First-principles data

Ni₂AlAs (Pmc2₁) by PBEsol → E_form -0.44 eV/atom
ordered Mg₀.₇₅Zn₀.₂₅O (Pm3̄m) by PBE → E_form -2.34 eV/atom
GeC₃Si₁₂ (I4̄m2) by PET-MAD-S 1.6 (machine-learned potential) → E_form 0.24 eV/atom
ZnGa2S4 (I-42m) by MACE-MPA-0 (machine-learned potential) → E_form -0.73 eV/atom
Si₄GeC₃ (P4̄3m) by r²SCAN → E_form 0.16 eV/atom
Ge5C7 (Cm) by PET-MAD-S 1.6 (machine-learned potential) → E_form 0.81 eV/atom
ordered Hf₀.₅Ti₀.₅S₂ (Pc) by MACE-MPA-0 (machine-learned potential) → E_form -1.27 eV/atom
InGaPSb (Pmc21) by r²SCAN+D3(BJ) (remark: doubtful: it includes the strain energy of another functional's geometry) → E_form -0.29 eV/atom
Sc₃In₂Ga₃ (P6̄m2) by MS2 (remark: doubtful: it includes the strain energy of another functional's geometry) → E_form -0.33 eV/atom
scandium orthotantalate (P1̄) by PBEsol → E_form -3.29 eV/atom
Sn₃Si₅GeC₉ (P31m) by PBEsol → E_form 0.28 eV/atom
ordered Si₂.₅Ge₀.₅N₄ (R3̄m) by PBE+D2 (remark: doubtful: it includes the strain energy of another functional's geometry) → E_form -0.90 eV/atom
Hf₂TaC₃ (Immm) by PBEsol → E_form -0.92 eV/atom
CoPt₂Ni₃ (C2/m) by PET-OMat-S (machine-learned potential) → E_form -0.05 eV/atom
hexagonal antiperovskite Ba₃NSb by PET-OMAD-S (machine-learned potential) → E_form -0.88 eV/atom
ordered AlP₀.₆As₀.₄ (Imm2) by PBE (remark: doubtful: it includes the strain energy of another functional's geometry) → E_form -0.57 eV/atom